Computed values

With r²SCAN+rVV10, we obtain for K2Cu2ZrTe4 (C222) a principal EFG component V_zz at the K site of -0.36 ×10²¹ V/m², an EFG asymmetry parameter η at the K site of 0.16, an absolute value of the nuclear quadrupole coupling constant of potassium of 0.529 MHz, a highest K NQR frequency of 0.266 MHz, a principal EFG component V_zz at the Zr site of 2.91 ×10²¹ V/m² and an EFG asymmetry parameter η at the Zr site of 0.02.
With DFT (r2SCAN), we obtain for Zr5NbN6 (C2/m) an average QTAIM charge of Zr of 2.02 e, an average QTAIM charge of Nb of 1.58 e and an average QTAIM charge of N of -1.95 e.
With r²SCAN+U+rVV10, we obtain for Rb2CuBr4 (P4/mmm) a calculated min. direct gap of 1.15 eV.
Calculations on V14WAl (Cmmm) with DFT (r2SCAN) yield a bulk modulus K of 151 GPa.
With DFT (r2SCAN), we obtain for Rh5Ga2Si (Pbam) an elastic shear modulus of 96.1 GPa, an elastic modulus of 253 GPa, a Poisson ratio (ν) of 0.31, a calculated density of 10.5 g cm⁻³, a hydrostatic bulk modulus of 225 GPa and an elastic anisotropy index Aᵁ of 0.12.
Calculations on Sn2TaNbTe4 (P-6m2) with r²SCAN+rVV10 yield a 400–700 nm absorption cross section per volume of a sphere in water in the small-particle limit of 14 μm²/μm³ and a 700–1350 nm absorption cross section per volume of a sphere in water in the small-particle limit of 6.7 μm²/μm³.
With hybrid DFT (HSE06), we obtain for gamma-Sb2O3 a calculated band gap E_g of 3.5 eV. Experiment gives Sb2O3 (phase not stated) a band gap of 4.2 eV.
With r²SCAN shifted to the HSE06 gap+SOC, we obtain for SrBiO2Br (Cmcm) a direct absorption edge (α = 1 μm⁻¹) of 4.47 eV, a calculated absorption onset relative to the band gap of 0.45 eV, a direct absorption edge (α = 10 μm⁻¹) of 4.74 eV, a direct contribution to the absorption coefficient at 589 nm of 0.00 per μm and a photovoltaic efficiency limit of a 0.5 μm film from direct optical transitions of 0.0 %.